Simulation summary

## Ir-site Mg in amorphous Ir45Ta55, mean over sites
RPBE on r2SCAN geometries results
remark: not checked against measurements; a learned potential made the glass; only 2 sites gave a value; sites were chosen for an easy hop of the host's atom
binding energy to a neighboring Ir vacancy (positive = attractive): -0.27 eV